Computed values

the (101)[010] symmetric tilt grain boundary in C11b WSi2, pulled along its normal at 0 K with the lateral lattice held, 24-site bicrystal 3.2 Å across at its narrowest with boundaries 12 Å apart, 450 eV cutoff by r2SCAN meta-GGA → mean lateral stress (at the highest normal stress, tension positive) 11.7 GPa, shear stress on the boundary plane (at the highest normal stress) 0.0 GPa
the Σ3 (111)[1-10] symmetric tilt grain boundary in fcc Rh, pulled along its normal at 0 K with the lateral lattice held, 12-site bicrystal 2.7 Å across at its narrowest with boundaries 13 Å apart, 450 eV cutoff by r2SCAN meta-GGA → mean lateral stress (at the highest normal stress, tension positive) 13.0 GPa, shear stress on the boundary plane (at the highest normal stress) 0.0 GPa
a perfect crystal of hcp Ru, pulled normal to (10-12) at 0 K with the lateral lattice held and no shear, in its smallest cell, which allows no slip by r2SCAN meta-GGA → mean lateral stress (at the highest normal stress, tension positive) 21.0 GPa
Te segregated to a substitutional site at the Σ5 (310)[001] STGB in fcc Cu, one Te atom per 0.20 nm² of boundary, pulled along its normal at 0 K with the lateral lattice held, 40-site bicrystal 3.6 Å across at its narrowest with boundaries 12 Å apart by r2SCAN meta-GGA → mean lateral stress (at the highest normal stress, tension positive) 7.0 GPa, shear stress on the boundary plane (at the highest normal stress) 0.0 GPa
Bi segregated to a substitutional site at the Σ5 (210)[001] STGB in fcc Al, one Bi atom per 0.18 nm² of boundary, pulled along its normal at 0 K with the lateral lattice held, 32-site bicrystal 4.0 Å across at its narrowest with boundaries 15 Å apart by r2SCAN meta-GGA → mean lateral stress (at the highest normal stress, tension positive) 2.9 GPa, shear stress on the boundary plane (at the highest normal stress) 0.0 GPa